First-principles data

| Formula | Space group | Theory | Result |
|---|---|---|---|
| Tl2BeSnSe4 | I-4 | r2SCAN with spin–orbit coupling | valence spin splitting 0.00 meV; conduction spin splitting 270 meV |
| Rb2SeCl6 | Fm-3m | r2SCAN with spin–orbit coupling | valence spin splitting 0.00 meV; valence spin splitting coefficient α 0.00 eV Å; conduction spin splitting 0.00 meV; conduction spin splitting coefficient α 0.00 eV Å |
| Lu2Mo4O15 | P21/c | r2SCAN with spin–orbit coupling | valence spin splitting 0.00 meV; valence spin splitting coefficient α 0.00 eV Å; conduction spin splitting 0.00 meV; conduction spin splitting coefficient α 0.00 eV Å |
| LaAlTeO6 | P-31c | r2SCAN with spin–orbit coupling | valence spin splitting 0.00 meV; valence spin splitting coefficient α 0.00 eV Å; conduction spin splitting 0.00 meV; conduction spin splitting coefficient α 0.00 eV Å |